formula  space group  case  functional  remark  electron affinity [eV]
SrAs  Immm  (100) surface, 13.7 Å film  HISS  -  2.48
TlInF3  I4/mmm  (100)-oriented surface, t_film = 6.5 Å  PBEsol  -  3.60
BaGdO3  R-3c  (10-10)-oriented surface, t_film = 7.1 Å  PBEsol  -  4.74
MgSi2O5  Cmcm  (001)-oriented surface, t_film = 4.8 Å  HSE12s  -  3.50
RbLiSe  P4/nmm  (100)-oriented surface, t_film = 16.0 Å  PBEsol  -  1.86
InGa3Al2N6  P31m  (10-10) surface, 4.8 Å film  MVS  -  3.83
Fr2Se  -  (110) surface slab, around 15 angstroms thick, outermost francium swapped out for cesium  PBEsol  -  1.82
Cd4HgS4Se  R3m  (11-20) surface, 6.2 Å film  r2SCAN+D3(BJ)  -  4.12
ZrTiSnS6  -  two-dimensional structure  HISS  -  5.64
La2ScTiO6  P2_1/c  (010)-oriented surface, t_film = 11.3 Å  r2SCAN  -  2.28
Ca2PdH4  I4/mmm  (100)-oriented surface, t_film = 7.0 Å  r2SCAN  -  3.12
Bi4Sb2SeTe8  -  sheet  PBEsol  -  4.48
InSbSe  Cm  two-dimensional structure, 1L  mTASK  doubtful: the run may have ended in a false, metastable or unconverged electronic or spin state  2.94
Cu2O3  Fdd2  (010)-oriented surface, t_film = 8.9 Å  HSE06  -  6.42
Al2S2Se  C2/m  two-dimensional structure, 1L  LDA  doubtful  3.61
α-ThCl4  -  (110)-oriented surface, t_film = 9.1 Å  r2SCAN  -  4.26
ordered AlP0.8Sb0.2  Cm  (010)-oriented surface, t_film = 7.9 Å  EV93  -  3.84
FeSbSe  P2_1/c  (010)-oriented surface, t_film = 6.0 Å  PBEsol  -  4.69
GeO2  Pnma  (100)-oriented surface, t_film = 4.8 Å  revTPSS  -  4.37
Zr3S2Se4  -  two-dimensional structure  r2SCAN  -  5.15
PbSnS2  C2/m  (010)-oriented surface, t_film = 8.2 Å  r2SCAN  doubtful: the cells may differ in a second way, such as a distortion that only some of them made, so their differences needn't come from the stated change  3.31
InGaS2  P21/m  (010) surface, 11.0 Å film  rVV10  -  3.81
SnSe5  C2/m  two-dimensional structure, 2L  HSE12s  -  5.13
Ga3AlP3Sb  R3m  (11-20) surface, 7.9 Å film  r2SCAN+D4  -  4.06